| Formula | Symmetry | Case | Theory | Remark | Formation energy [eV] |
|---|---|---|---|---|---|
| V4MgO10 | P-1 | neutral vanadium vacancy (4-fold site), 30-atom host supercell, chemical potentials taken from the elemental phases | r2SCAN+D3(BJ)-ATM | doubtful: it includes the strain energy of another functional's geometry | 9.7 |
| In5Ir | I4/mcm | neutral In vacancy (9-fold site), 24-atom cell, Ir-rich growth conditions | PBEsol | doubtful | 0.3 |
| Zn4Pt2La3 | C2/m | neutral La self-interstitial, 27-atom host supercell, chemical potentials taken from the elemental phases | MACE-MPA-0 (machine-learned potential) | - | 1.3 |
| Mo2W3Nb3 | R-3m | neutral Mo on the W site (next to 6 Nb and 2 W), 32-atom host supercell, chemical potentials taken from the elemental phases | MS0 | doubtful: it includes the strain energy of another functional's geometry | -0.1 |
| Pd3Se2 | R32 | neutral Se self-interstitial, 45-atom cell, Pd-rich growth conditions | PBEsol | - | 2.4 |
| Y8SiAs4S3 | R-3m | neutral As on the S site, 32-atom host supercell, chemical potentials taken from the elemental phases | PBEsol | - | 1.3 |
| Al4ZnAg3Ba2 | P-4m2 | neutral Ag on the Al site (site 1 of 3), 40-atom host supercell, chemical potentials taken from the elemental phases | r2SCAN | - | 0.2 |
| W2TiMoS8 | P3m1 | neutral H interstitial, 48-atom cell, from the pure elements | r2SCAN+D3(BJ)+SOC | doubtful: it includes the strain energy of another functional's geometry | 0.1 |
| PtPd2Te3Se3 | - | neutral Pd-on-Te antisite in a sheet, 36-atom cell, from the pure elements | r2SCAN | - | 1.3 |
| AlGa5As5Sb | Pm | neutral F at an interstitial site, 24-atom host supercell, chemical potentials taken from the elemental phases | PBEsol+D3 | doubtful: it includes the strain energy of another functional's geometry | -2.6 |
| OsCeSi3 | I4mm | neutral Si vacancy (5-fold site), 25-atom host supercell, chemical potentials taken from the elemental phases | mBEEF | doubtful: it includes the strain energy of another functional's geometry | 2.5 |
| Ni6SrP2 | P4/mmm | neutral Ni vacancy (14-fold site), 36-atom host supercell, chemical potentials taken from the elemental phases | r2SCAN | - | 1.0 |